Computed values

Crystal & Space group & Functional & Result \\
\hline
EuNi$_{2}$Si$_{2}$N & I4/mmm, tetragonal & r2SCAN & quadrupole coupling size (Ni) 10.9 MHz; highest NQR line (Ni) 5.45 MHz; field gradient Vzz (Si) -0.65 ×10²¹ V/m²; field gradient's asymmetry (Si) 0.02; field gradient Vzz (N) 0.37 ×10²¹ V/m²; field gradient's asymmetry (N) 0.03 \\
MgZrPt$_{2}$Bi$_{2}$ & I-42d, tetragonal & r2SCAN & quadrupole coupling size (Zr) 2.77 MHz; highest NQR line (Zr) 0.830 MHz; field gradient Vzz (Bi) -18.5 ×10²¹ V/m²; field gradient's asymmetry (Bi) 0.69; quadrupole coupling size (Bi) 189 MHz; highest NQR line (Bi) 30.2 MHz \\
CsLiLa$_{2}$Se$_{4}$ & Cmcm, orthorhombic & r2SCAN+rVV10 & quadrupole coupling size (Li) 0.061 MHz; highest NQR line (Li) 0.031 MHz; field gradient Vzz (La) 2.69 ×10²¹ V/m²; field gradient's asymmetry (La) 0.61; quadrupole coupling size (La) 13.4 MHz; highest NQR line (La) 2.76 MHz \\
Fe$_{2}$RhPd$_{2}$ & C2/m, monoclinic & r2SCAN & quadrupole coupling size (Pd) 27.7 MHz; highest NQR line (Pd) 7.94 MHz \\
Pd2Zn & I4/mmm & r2SCAN & quadrupole coupling size (Zn) 2.56 MHz; highest NQR line (Zn) 0.767 MHz \\
CsRbAgSb & Ama2, orthorhombic & r2SCAN+rVV10 & quadrupole coupling size (Rb) 7.13 MHz; highest NQR line (Rb) 3.60 MHz; field gradient Vzz (Ag) -19.3 ×10²¹ V/m²; field gradient's asymmetry (Ag) 0.02; field gradient Vzz (Sb) -9.40 ×10²¹ V/m²; field gradient's asymmetry (Sb) 0.68 \\
Ti$_{2}$RuPt$_{5}$ & Pbam, orthorhombic & r2SCAN & quadrupole coupling size (Ru) 43.3 MHz; highest NQR line (Ru) 12.9 MHz \\
Sr$_{2}$CoAsN & P4/mmm, tetragonal & r2SCAN & quadrupole coupling size (Co) 72.2 MHz; highest NQR line (Co) 15.5 MHz; field gradient Vzz (As) 18.3 ×10²¹ V/m²; field gradient's asymmetry (As) 0.00; quadrupole coupling size (As) 138 MHz; highest NQR line (As) 68.8 MHz \\
Gd$_{2}$CoAl$_{4}$Ge$_{2}$ & I4/mmm, tetragonal & r2SCAN & quadrupole coupling size (Co) 19.3 MHz; highest NQR line (Co) 4.14 MHz; field gradient Vzz (Al) 3.94 ×10²¹ V/m²; field gradient's asymmetry (Al) 0.83; quadrupole coupling size (Al) 14.0 MHz; highest NQR line (Al) 3.80 MHz \\
BaLaTe4 & C2/m & r2SCAN+rVV10 & quadrupole coupling size (La) 4.77 MHz; highest NQR line (La) 0.993 MHz \\
Y$_{5}$Cu$_{2}$Al & I4/mcm, tetragonal & r2SCAN & quadrupole coupling size (Al) 2.37 MHz; highest NQR line (Al) 0.711 MHz \\
Ta3GeB2 & P63/mmc & r2SCAN & quadrupole coupling size (B) 0.068 MHz; highest NQR line (B) 0.034 MHz \\
Ca$_{8}$Sb$_{4}$H$_{2}$O & I4/mmm, tetragonal & r2SCAN & quadrupole coupling size (H) 0.0006 MHz; highest NQR line (H) 0.0004 MHz \\
Ba$_{2}$Ni$_{4}$Ga$_{3}$Ge & P-4m2, tetragonal & r2SCAN & quadrupole coupling size (Ge) 31.3 MHz; highest NQR line (Ge) 5.22 MHz \\
ScThI6 & P-31m & r2SCAN+rVV10 & quadrupole coupling size (Th) 1405 MHz; highest NQR line (Th) 421 MHz; field gradient Vzz (I) -14.7 ×10²¹ V/m²; field gradient's asymmetry (I) 0.79; quadrupole coupling size (I) 244 MHz; highest NQR line (I) 66.9 MHz \\
lithium magnesium alanate & P2$_{1}$/c, monoclinic & r2SCAN & quadrupole coupling size (Mg) 1.02 MHz; highest NQR line (Mg) 0.305 MHz \\
LaCu$_{2}$Zn$_{9}$ & I4$_{1}$/amd, tetragonal & r2SCAN & quadrupole coupling size (Cu) 9.83 MHz; highest NQR line (Cu) 5.08 MHz \\
LaMg$_{2}$Zn$_{2}$Ga$_{2}$ & R-3m, rhombohedral & r2SCAN & quadrupole coupling size (Mg) 1.34 MHz; highest NQR line (Mg) 0.401 MHz; field gradient Vzz (Zn) 6.73 ×10²¹ V/m²; field gradient's asymmetry (Zn) 0.00; quadrupole coupling size (Zn) 19.8 MHz; highest NQR line (Zn) 5.95 MHz \\
Ti$_{6}$NiGa$_{2}$ & P-62m, hexagonal & r2SCAN & quadrupole coupling size (Ga) 41.9 MHz; highest NQR line (Ga) 21.0 MHz \\
C$_{14}$H$_{9}$Cl$_{2}$NO & P2$_{1}$, monoclinic & r2SCAN+rVV10 & quadrupole coupling size (N) 4.27 MHz; highest NQR line (N) 3.39 MHz \\
Hf$_{3}$Ti$_{7}$Ga$_{3}$Sb$_{3}$ & P-62m, hexagonal & r2SCAN & quadrupole coupling size (Ga) 20.9 MHz; highest NQR line (Ga) 11.5 MHz; field gradient Vzz (Sb) 13.1 ×10²¹ V/m²; field gradient's asymmetry (Sb) 0.51; quadrupole coupling size (Sb) 172 MHz; highest NQR line (Sb) 49.2 MHz \\
N2H9InP2O8 & Fdd2 & r2SCAN & quadrupole coupling size (In) 78.9 MHz; highest NQR line (In) 13.1 MHz; field gradient Vzz (P) 1.64 ×10²¹ V/m²; field gradient's asymmetry (P) 0.75 \\
Sc5Ge3S & P63/mcm & r2SCAN & quadrupole coupling size (S) 3.12 MHz; highest NQR line (S) 1.56 MHz \\
Sr$_{2}$ZnGa$_{4}$Ge$_{3}$ & P-4m2, tetragonal & r2SCAN & quadrupole coupling size (Zn) 11.1 MHz; highest NQR line (Zn) 3.33 MHz \\
BaCu$_{2}$GeSe$_{4}$ & I222, orthorhombic & r2SCAN+rVV10 & quadrupole coupling size (Cu) 42.5 MHz; highest NQR line (Cu) 21.3 MHz; field gradient Vzz (Ge) 0.27 ×10²¹ V/m²; field gradient's asymmetry (Ge) 0.49; quadrupole coupling size (Ge) 1.26 MHz; highest NQR line (Ge) 0.206 MHz \\
Ni$_{2}$GaSi & P4/mmm, tetragonal & r2SCAN & quadrupole coupling size (Ga) 1.75 MHz; highest NQR line (Ga) 0.874 MHz; field gradient Vzz (Si) 0.15 ×10²¹ V/m²; field gradient's asymmetry (Si) 0.00 \\
Sr$_{6}$Sb$_{2}$AsP & P2$_{1}$/c, monoclinic & r2SCAN+rVV10 & quadrupole coupling size (As) 34.8 MHz; highest NQR line (As) 19.2 MHz; field gradient Vzz (P) 1.79 ×10²¹ V/m²; field gradient's asymmetry (P) 0.85 \\
Cu2ZnGeSe4 & I-4 & r2SCAN & quadrupole coupling size (Ge) 0.359 MHz; highest NQR line (Ge) 0.060 MHz; field gradient Vzz (Se) 28.3 ×10²¹ V/m²; field gradient's asymmetry (Se) 0.25 \\
Sc$_{2}$CoNi$_{2}$ & Immm, orthorhombic & r2SCAN & quadrupole coupling size (Co) 22.5 MHz; highest NQR line (Co) 4.56 MHz; field gradient Vzz (Ni) -3.85 ×10²¹ V/m²; field gradient's asymmetry (Ni) 0.86; quadrupole coupling size (Ni) 15.1 MHz; highest NQR line (Ni) 8.41 MHz \\
Ba2Sr2Bi2O & I4/mmm & r2SCAN+rVV10 & quadrupole coupling size (Sr) 68.2 MHz; highest NQR line (Sr) 11.4 MHz; field gradient Vzz (Bi) -0.29 ×10²¹ V/m²; field gradient's asymmetry (Bi) 0.00; quadrupole coupling size (Bi) 3.00 MHz; highest NQR line (Bi) 0.500 MHz \\
C7H7NO & P21/c & r2SCAN+rVV10 & quadrupole coupling size (N) 1.90 MHz; highest NQR line (N) 1.57 MHz \\
CsInO$_{2}$ & Pna2$_{1}$, orthorhombic & r2SCAN & quadrupole coupling size (In) 74.9 MHz; highest NQR line (In) 12.5 MHz \\